DFT results

compound & symmetry & case & method & result \\
\hline
CrO$_{6}$SeY(10$\bar{1}$2) slab & P$\bar{3}$1c & O termination above 2 O, O, CrSe and 2 O & r2SCAN+U & sphere-integrated magnetic moment of the topmost chromium atoms 2.24 Bohr magnetons \\
chromium(III) nitride (CrN) & Immm & (101) surface, N termination above Cr & r2SCAN & sphere-integrated magnetic moment of the topmost chromium atoms 1.85 Bohr magnetons \\
CoF$_{4}$Rb$_{2}$(114) slab & I4/mmm & RbF termination above half a layer of F and Co & r2SCAN+U & sphere-integrated magnetic moment of the topmost cobalt atoms 2.54 Bohr magnetons \\
monoclinic WO2 & P21/c & (100) surface, ending in O over W & r2SCAN+U & sphere-integrated magnetic moment of the topmost tungsten atoms 0.79 Bohr magnetons \\